ZB gallium monoarsenide, pair made of Ga on the As site and the Li interstitial (Ga$_\text{As}$–Li$_\text{i}$), charge-state-specific ground-state geometry; HSE06 hybrid DFT (remark: the spin is unsure; it may have changed its form); change in formation energy at -2% biaxial strain in the (001) plane in the most favourable orientation (charge +1, Fermi level at the valence band top) 136 meV
c-elemental silicon, pair made of substitutional As and substitutional Pt (As$_\text{Si}$–Pt$_\text{Si}$), charge-state-specific ground-state geometry; HSE06 hybrid DFT (remark: the spin is unsure; a charge isn't stable at this strain); change in formation energy at -2% biaxial strain in the (001) plane in the most favourable orientation (charge -1, Fermi level at the valence band top) -276 meV
cubic gallium monophosphide, pair made of N on the P site and the Ga vacancy (N$_\text{P}$–V$_\text{Ga}$), charge-state-specific ground-state geometry; HSE06 hybrid DFT (remark: it may have changed its form; not checked against measurements); change in formation energy at -2% biaxial strain in the (001) plane in the most favourable orientation (charge -2, Fermi level at the valence band top) -598 meV